Computed values

VO2F (space group P1, triclinic) was studied in SCAN, where its mean atomic volume equals 11.6 A^3/atom.
InGeO (space group C2/c, monoclinic) was studied in r2SCAN, where its mean atomic volume equals 20.2 A^3/atom.
Within r2SCAN, ZnAlN (space group P3m1) is found to have a mean atomic volume of 12.3 A^3/atom.
GaZrGe6 (space group Pmma, orthorhombic) was studied in r2SCAN, where its mean atomic volume equals 20.6 A^3/atom.